Computed values

formula & symmetry & case & functional & HSE06 adsorption energy of CO [eV] \\
\hline
La$_4$Pd$_2$ThTe$_8$ & C2 & (10$\bar{1}$) surface & the study of adsorption in HSE06 (starting from r²SCAN+rVV10's structures) & -0.35 \\
half-Heusler HfCoSb & F-43m & (110) surface, slab: large & the study of adsorption in HSE06 (starting from r²SCAN+rVV10's structures) & -2.73 \\